Calculated properties

Formula  Space group  Case  Method  Remark  Result  lab value
NaLaFeTaO6  F-43m  -  PET-OMat-S (machine-learned potential)  -  frequency of the lowest Γ-point optical mode (negative values denote imaginary frequencies) -184.8 cm-1  -
RhO2  -  sheet, +1% biaxial strain in its plane  PET-OMat-S (machine-learned potential)  -  frequency of the lowest Γ-point optical mode (negative values denote imaginary frequencies) 450.4 cm-1  -
fluorite-type CoSi2  Fm-3m  at 12 GPa  PET-OMat-S (machine-learned potential)  -  frequency of the lowest Γ-point optical mode (negative values denote imaginary frequencies) 347.2 cm-1  -
Pb$_6$C$_5$Ge  P3m1  -  SevenNet-0 (machine-learned potential)  -  frequency of the lowest Γ-point optical mode (negative values denote imaginary frequencies) 13.07 cm-1  -
AuCuSn$_2$  C2/m  -  PET-OMAD-S (machine-learned potential)  -  frequency of the lowest Γ-point optical mode (negative values denote imaginary frequencies) 32.18 cm-1  -
Sr$_2$ZrPbO$_6$  Amm2  -  MACE-MPA-0 (machine-learned potential)  -  frequency of the lowest Γ-point optical mode (negative values denote imaginary frequencies) -31.11 cm-1  -
β-GaAlO$_3$  C2/m  +3.6% biaxial strain in the (010) plane, other dimensions held  DFT-PBE  -  frequency of the lowest Γ-point optical mode (negative values denote imaginary frequencies) 112.0 cm-1  -
CuAlSb2P2  C2  -  MACE-MPA-0 (machine-learned potential)  -  frequency of the lowest Γ-point optical mode (negative values denote imaginary frequencies) 36.34 cm-1  -
Sr$_2$CoTeO$_6$  I4/m  -  MACE-MPA-0 (machine-learned potential)  -  frequency of the lowest Γ-point optical mode (negative values denote imaginary frequencies) -52.09 cm-1  -
MgRuAs$_2$  R3m  -  PET-OMat-S (machine-learned potential)  -  frequency of the lowest Γ-point optical mode (negative values denote imaginary frequencies) 22.61 cm-1  -
Al$_2$AsP  P$\bar{4}$m2  +3% uniaxial strain along [001]  DFT (LDA)  -  frequency of the lowest Γ-point optical mode (negative values denote imaginary frequencies) 117.4 cm-1; average ε$_∞$ 9.013  -
LaY$_3$Si$_6$N$_8$O$_6$  Cm  -  MACE-MPA-0 (machine-learned potential)  -  frequency of the lowest Γ-point optical mode (negative values denote imaginary frequencies) 79.35 cm-1  -
TiSi  Cmmm  -  DFT (LDA)  -  frequency of the lowest Γ-point optical mode (negative values denote imaginary frequencies) 149.5 cm-1  -
Li$_2$KInF$_6$  Fm$\bar{3}$m  -  PET-MAD-S 1.6 (machine-learned potential)  -  frequency of the lowest Γ-point optical mode (negative values denote imaginary frequencies) -267.3 cm-1  -
grattarolaite (Fe$_3$PO$_7$)  R3m  -0.75% biaxial strain in the (0001) plane  PET-OMat-S (machine-learned potential)  not the ground state  frequency of the lowest Γ-point optical mode (negative values denote imaginary frequencies) 21.64 cm-1  -
Mo$_2$Se$_3$Te  P3m1  -  PBE+D3(BJ)  -  frequency of the lowest Γ-point optical mode (negative values denote imaginary frequencies) 30.39 cm-1  -
Pb$_2$SSe  -  2D form  DFT-PBEsol  -  frequency of the lowest Γ-point optical mode (negative values denote imaginary frequencies) 12.39 cm-1  -
Sn$_3$Si$_2$GeO$_{12}$  P2  at 10 GPa  DFT-PBE  -  frequency of the lowest Γ-point optical mode (negative values denote imaginary frequencies) 23.62 cm-1  -
Al$_2$PSb  P3m1  -2% uniaxial strain along [11-20]  CHGNet 0.3.0 (machine-learned potential)  -  frequency of the lowest Γ-point optical mode (negative values denote imaginary frequencies) 63.59 cm-1  -
Al3P2As  P3m1  -  PET-MAD-S 1.6 (machine-learned potential)  -  frequency of the lowest Γ-point optical mode (negative values denote imaginary frequencies) 80.36 cm-1  -
Li4AuCuSb2  R3m  +1% biaxial strain in the (0001) plane  DFT-PBEsol  -  frequency of the lowest Γ-point optical mode (negative values denote imaginary frequencies) 38.30 cm-1  -
boron subphosphide  R$\bar{3}$m  +0.5% uniaxial strain along [0001]  DFT-PBE  -  frequency of the lowest Γ-point optical mode (negative values denote imaginary frequencies) 328.5 cm-1; average ε$_∞$ 7.540; long-wavelength refractive index n$_∞$ averaged over polarisation directions 2.746; refractive index difference n$_e$ − n$_o$ 0.001  unstrained B6P (R-3m): refractive index 2.8 (at 589 nm, in the basal plane, 300 K)
hexagonal LaBr3  P63/m  -  PET-MAD-S 1.6 (machine-learned potential)  -  frequency of the lowest Γ-point optical mode (negative values denote imaginary frequencies) 74.52 cm-1  -
Mo$_2$S$_2$SeTe  P3m1  +1% biaxial strain in the (0001) plane  DFT (LDA)  -  frequency of the lowest Γ-point optical mode (negative values denote imaginary frequencies) 28.69 cm-1  -
cubic strontium zirconate  -  -  PET-OMAD-S (machine-learned potential)  -  frequency of the lowest Γ-point optical mode (negative values denote imaginary frequencies) -84.17 cm-1  -
antiperovskite Ca3PbO  Pm-3m  +2% uniaxial strain along [110]  DFT-PBEsol  -  frequency of the lowest Γ-point optical mode (negative values denote imaginary frequencies) 95.37 cm-1  -
AuAgTe$_4$  P2/c  +0.75% uniaxial strain along [010]  PET-OMAD-S+D3(BJ) (machine-learned potential)  doubtful: it relaxed to a cell whose proportions differ from the given one's by over 8%  frequency of the lowest Γ-point optical mode (negative values denote imaginary frequencies) 45.46 cm-1  -
Ag2SnWO6  R-3  -  PET-OMat-S (machine-learned potential)  -  frequency of the lowest Γ-point optical mode (negative values denote imaginary frequencies) 65.63 cm-1  -
Al2NP  P3m1  -  PET-MAD-S 1.6 (machine-learned potential)  -  frequency of the lowest Γ-point optical mode (negative values denote imaginary frequencies) 170.8 cm-1  -
NbSi$_3$C$_2$Ge$_2$  P3m1  -  GFN1-xTB (tight binding)  -  frequency of the lowest Γ-point optical mode (negative values denote imaginary frequencies) -30.09 cm-1  -
ZrN  P63/mmc  -3% biaxial strain in the (0001) plane  WC  -  frequency of the lowest Γ-point optical mode (negative values denote imaginary frequencies) 191.2 cm-1  -
hafnium oxide  P4$_2$/nmc  at 12 GPa  DFT-PBEsol  -  frequency of the lowest Γ-point optical mode (negative values denote imaginary frequencies) 117.3 cm-1; average ε$_∞$ 5.189  HfO2 (phase not stated) at ambient pressure: electronic permittivity 4 (refractive index squared)